Simulation summary

## Ga₂AlB₂Sb₅ (space group R3m, #160)
SCAN+rVV10 results
ΔEf: 0.22 eV per atom

## MgCd₄SSe₄ (space group R3m, #160)
DFT-LDA results
ΔEf: -0.68 eV per atom

## Cs₂SnZn₂Te₄ (space group C2/m, #12)
r2SCAN meta-GGA results
ΔEf: -0.77 eV per atom

## YScN₂ (space group C2/m, #12)
HSE06 hybrid DFT results
ΔEf: -1.89 eV per atom

## RbTlSe (space group R3m, #160)
PET-OMAD-S (machine-learned potential) results
ΔEf: -0.69 eV per atom

## CoPdSi (space group F4̄3m, #216)
HSE06 hybrid DFT results
remark: doubtful: it includes the strain energy of another functional's geometry
ΔEf: -0.24 eV per atom

## SrCaPtCu (space group F4̄3m, #216)
SG4 results
ΔEf: -0.28 eV per atom

## ZrSSe (space group Pnma)
r2SCAN-L results
remark: doubtful: it includes the strain energy of another functional's geometry
ΔEf: -1.56 eV per atom

## Bi4Te4SeS (space group P2/m)
HSE06+D3(BJ) results
ΔEf: -0.34 eV per atom

## CGe₂Si₂ (space group R3m, #160)
r2SCAN-L results
remark: doubtful: it includes the strain energy of another functional's geometry
ΔEf: 0.41 eV per atom

## NiCu2Pt (space group P4/mmm)
PET-OMat-S (machine-learned potential) results
ΔEf: -0.07 eV per atom

## CsKSe (space group P4₂/mmc, #131)
r2SCAN meta-GGA results
ΔEf: -1.24 eV per atom